Simulation summary

Crystal & Space group & Method & DOS near E_F (about ±0.4 eV) [states/eV per atom] \\
\hline
RuIr3 & Fmmm & HSE & 0.698 \\